First-principles data

compound  system  functional  remark  result
a-InGaZnO (In:Ga:Zn = 2:1:2)  In atom (bonded to 6 O; 3.72 Å from the defect) at an O vacancy (charge 0; the missing O was bonded to 2 In and 1 Ga; nearest metals In at 1.5 Å, In at 2.0 Å, Ga at 2.1 Å, Ga at 3.2 Å and Zn at 3.4 Å)  r²SCAN  not checked against measurements; a learned potential made the glass; with the core hole its sign may differ  In 1s XPS binding energy shift (initial-state approximation) referenced to the mean of all In sites in the defect-free film -0.04 eV; initial-state In 1s core-level shift (CLS) from the same atom's binding energy in the pristine structure 0.12 eV
Sr-doped polar orthorhombic (Pca2_1) HfO2 with Sr on 3.12% of cation sites, compensating vacancies on 1.56% and uncompensated vacancies on 1.56% of the O sites  zero pressure, one Hf31SrO62 SQS  HSE  not checked against measurements  lattice constant a 5.253 Å; b-axis length 5.036 Å; c lattice parameter 5.079 Å
aqueous cleavage of the In-O bond of In(OH)2(H2O)-OSn(OH)3 (a cluster model of an oxide of In, Ga, Zn or Sn, such as IGZO or ITO) by oxalic acid  3 extra explicit H2O, [etchant] = 1 M, incoming ligand coordinates to the metal first  ωB97M-V/SMD//B3LYP-D4  this method missed its lab check; includes the metal's uptake of water; the metal may hold too few waters; forms with a further bridge, which can be much lower, were left out  reactant complex (RC) electronic energy relative to infinitely separated reactants -152.0 kJ/mol; TS1 electronic energy relative to the free reactants (In-O bond forms) -117.4 kJ/mol; electronic energy of the first intermediate (bond intact, new non-water ligand on the metal) relative to the separated reactants -215.7 kJ/mol; electronic energy, with respect to the isolated reactants, of the second intermediate with the bond unbroken and a new group other than H2O bound to the metal centre -231.9 kJ/mol; electronic energy of the exit-channel complex relative to the separated-reactant asymptote -132.8 kJ/mol
splitting of chemisorbed PH2 into adsorbed PH and a hydrogen adatom on Al-terminated Ni2Al3(10-11)  -  RPBE//rev-vdW-DF2  -  barrier height from the adsorbed reactant to the transition state 0.89 eV
amorphous In-Zn mixed oxide with a molar In-to-Zn ratio of 1:2  O atom (bonded to 2 In and 2 Zn at 2.02 to 2.08 Å), no defects, quench #6  HSE06 on r2SCAN geometries  such values missed their lab check; a learned potential made the glass  ¹⁷O NMR quadrupolar coupling parameter C_Q 2.63 MHz
hydroxyl-covered wurtzite-type ZnO(0001) bearing 5.6 bridge-bonded OH groups per square nanometer  reacted ClF3 (split into ClF2 (on O and Zn) and F (on Zn)), coverage = 0.92/nm2  r2SCAN on r2SCAN+rVV10 geometries  the slab has an unscreened polarization field; other products may be lower  adsorbate-induced vacuum level shift relative to the adsorbate-free surface 1.29 eV
vacuum-separated ZrO2 (011) slab containing 8 cation planes and constructed from the non-centrosymmetric orthorhombic structure (space group Pca2_1)  polar along c, added NH2⁻/H⁺ ion pairs at 1 per 38 Å² cell, anion on the positive face and cation on the negative  one-shot HSE06 on r2SCAN+rVV10 orbitals and geometries  not checked against measurements; the bare film is only metastable; sensitive to the arrangement of H  ionisation energy minus that of the adsorbate-free film (taken from the bulk valence band edge, mean of both sides) 0.35 eV
interstitial H near the HfO2/Ga-terminated GaAs(001) interface  2.5 Å into the GaAs from interface 2, the lower cation-terminated (001) face of GaAs against HfO2, bonded to 1 As at charge +1, bonded to 1 Ga at charge -1  HSE  one site in one model; this method missed its lab check  effective Hubbard correlation energy U of the defect at charge 0 -0.95 eV